DFT results

Calculations on hexagonal Zr$_6$CrAs$_2$ in P$\bar{6}$2m with MS2 yield a DOS within ~0.2 eV of E$_F$ of 0.847 states/eV per atom.

Calculations on orthorhombic V$_3$W in Immm with r2SCAN yield a DOS within ~0.2 eV of E$_F$ of 1.285 states/eV per atom and a ⟨v$_F$⟩ of 3.644 10⁵ m/s.